Q: What does Ziman's formula (on r2SCAN's electron-phonon coupling, with PBEsol's spin-orbit correction) give for Hg2Mg (#139)?
A: The relative increase in electron-phonon resistivity with temperature at 300 K in r²SCAN (spin-orbit correction included, if any) is 0.339 % per K.

Task: estimate the r2SCAN+U result for a (10-14)-oriented InCrB2O6 surface (#148).
Answer: valence band maximum below the vacuum level 6.7 eV

Task: estimate the r2SCAN+rVV10 result for InZnAsTe (#160).
Answer: V/N 28 A^3/atom

Task: estimate the r2SCAN+rVV10 result for struvite-type TlMgPO4·6H2O.
Answer: V/N 9 A^3/atom

Task: estimate the r2SCAN, of the electrons alone, at long wavelengths result for K2CdSiO4 (Pca21).
Answer: n_max − n_min 0.004 and index of refraction 1.676

Task: estimate the r2SCAN meta-GGA result for AlCu3Se4 (#121).
Answer: calculated density 5.29 g/cm3, energy above the lowest-energy combination of other phases 2 meV per atom, crystal binding energy relative to isolated atoms 3.66 eV/atom and DOS at the Fermi level 0.75 per eV per atom

Task: estimate the PBEsol, from the optical spectrum result for Sc3Sb2Se (Immm) (wavelength: 555, thickness: 200).
Answer: plasma frequency of the conduction electrons 3.73 eV

Task: estimate the r2SCAN meta-GGA result for monoclinic GaAlO3 (C2/m).
Answer: magnetization M 0.0 μ_B/atom

Task: estimate the G0W0 with spin-orbit coupling result for tetragonal HfO2.
Answer: calculated band gap Eg 6.8 eV
Experiment gives HfO2 (phase not stated) a band gap of 5.78 eV.

Q: What does r2SCAN+rVV10 give for a (021)-oriented MgCsSbTe3 surface (#36) (remark: perhaps lowered by a distortion)?
A: The surface formation energy is 0.3 J/m².

Task: estimate the r2SCANh result for WMo2O8 (P-3m1).
Answer: ΔHf -2.0 eV/atom

Q: What does HSE06 hybrid DFT give for BiScO3 (C2/c)?
A: The calculated lowest direct bandgap is 3.96 eV.